First-principles data

compound	symmetry	case	theory	remark	surface energy [J/m²]
Na$_{2}$YSbO	P4/mmm	(101) surface plane	r²SCAN	-	0.88
TaMo2Si6	I4/mmm	(112) surface	r²SCAN	-	2.43
Hf2Zr2Os2PdPtSb4	R3m	(11-20) surface	r²SCAN	-	1.69
ordered Mg$_{0.5}$Zn$_{0.5}$Sb$_{2}$	P4$_{1}$	(001) surface plane	r²SCAN	-	0.31
YOF	C2/c	(211) surface plane	r²SCAN	-	1.08
Bi$_{2}$PTe$_{3}$I$_{3}$	P31m	(0001) surface plane	r²SCAN+rVV10	-	0.14
Cs$_{4}$BeBiSb	R3m	(10$\bar{1}$1) surface plane	r²SCAN+rVV10	-	0.21
Rb$_{2}$Ba$_{2}$Mg$_{7}$Ga$_{4}$F$_{24}$	Fd$\bar{3}$m	(100) surface plane	r²SCAN	-	0.47
ordered PtSe$_{0.5}$S$_{0.5}$	P$\bar{4}$m2	(101) surface plane	r²SCAN	-	0.81
Li$_{2}$InSb	Fm$\bar{3}$m	(211) surface plane	r²SCAN+rVV10	perhaps lowered by a distortion	0.44
ordered Hg$_{0.5}$Cd$_{0.5}$Te	Cmmm	(331) surface plane	r²SCAN+rVV10	perhaps lowered by a distortion	0.23
ordered GeSiBr$_{0.5}$Cl$_{0.5}$	P$\bar{3}$m1	(10$\bar{1}$1) surface plane	r²SCAN+rVV10	-	0.85
GeI$_{2}$	R$\bar{3}$m	(01$\bar{1}$8) surface plane	r²SCAN+rVV10	-	0.22
OsIr2ZnGa2Ge2	Pnn2	(010) surface	r²SCAN	-	1.89
Sc$_{2}$TiB$_{4}$O	R$\bar{3}$m	(01$\bar{1}$8) surface plane	r²SCAN	-	2.29
Ca$_{4}$LaBiTa$_{2}$O$_{12}$	P2$_{1}$	(001) surface plane	r²SCAN	-	0.86
Sr$_{2}$Ag$_{4}$Nb$_{3}$O$_{10}$	Cmmm	(010) surface plane	r²SCAN+rVV10	-	1.06
CaTiPd$_{2}$Bi$_{2}$	I$\bar{4}$2d	(100) surface plane	r²SCAN	-	0.94
OF$_{2}$	Aea2	(211) surface plane	r²SCAN+rVV10	-	0.09
OsS$_{2}$	Pnnm	(100) surface plane	r²SCAN	-	1.66
WNiB2	Pnma	(112) surface, no spin	r²SCAN	-	2.76
YB2C3	Cmmm	(021) surface	r²SCAN	-	1.56
luzonite-type Ga$_{0.75}$Al$_{0.25}$As	-	(331) surface plane	r²SCAN	may be polar	0.96
KVCl6	R-3	(10-10) surface	r²SCAN+rVV10	-	0.17